Computed values

When the reaction O-[C3H9Si]* + NiCp2 → O-Ni(C5H5)* + [C3H9Si]C5H5 (NiCp2 = bis(cyclopentadienyl)nickel) at a full inhibitor layer of (dimethylamino)trimethylsilane (bound by SiMe3(NMe2) + H* → SiC3H9* + C2H7N; 2.8 per nm²) on a-SiO2 (4.1 OH/nm²) (1.45 nm² of surface per supercell) is calculated with HSE06-D3(BJ)//r2SCAN+rVV10 (remark: not checked against measurements; its electronic state is in doubt; one patch of a glass that a learned potential made; the slab has a lower form), the ΔE, separated reactants → adsorbed products is 2.13 eV.